Simulation summary

We ran PET-OMat-S+D3(BJ) (machine-learned potential) on BPO4 (I-4) (under 15 GPa pressure) and found that its enthalpy relative to the P3121 structure is 23.80 meV/atom.